Simulation summary

formula; case; theory; remark; binding energy Eb of the silicon 2p3/2 level with respect to the vacuum level of the surface without adsorbates (calibrated to one measured line) [eV]; ΔBE(Si 2p3/2) vs. the substrate peak [eV]; Si 2p3/2 BE shift from the substrate line (initial-state part only) [eV]; final-state contribution to the Si 2p3/2 core-level shift relative to the substrate peak [eV]
clean (100) surface of silicon with p(2×2) ordering of buckled dimers; "surface Si atom (bonded to 3 Si, and to Cl of the adsorbate; 0.3 Å below the adsorbate-free surface's top heavy atom; one of 2 alike) beside intact adsorbed SOCl2, θ = 0.85 nm⁻²"; r²SCAN ΔSCF on r²SCAN+rVV10 geometries; "its lab check passed, but had no case like this; at best metastable, as a reacted form is lower; a bond of the surface opens"; 105.14; 0.89; 0.80; 0.09
OH-terminated α-cristobalite SiO₂(101) bearing 4.9 single Si–OH groups per square nanometer; "surface Si atom (bonded to 3 O, and to F of the adsorbate; 1.8 Å below the adsorbate-free surface's top heavy atom) beside reacted PF5 (split into F4HOP (with OH from the slab, with no bond to the surface) and F (on Si)), θ = 0.61 nm⁻²"; r²SCAN ΔSCF on r²SCAN+rVV10 geometries; "its lab check passed, but had no case like this; other products may be lower"; 109.07; 0.43; 0.22; 0.21